Computed values

Rb₄BiPu₃Se₈ [R-3m] by r2SCAN+rVV10 shifted to the HSE06 gap => computed excess of the optical onset over the energy gap 0.05 eV, threshold energy for direct absorption of 10 per micrometer 3.10 eV, α at 589 nm (direct transitions only) 0.00 per μm, maximum theoretical PV efficiency for a 0.5-micrometer-thick absorber (direct absorption only) 10.5 %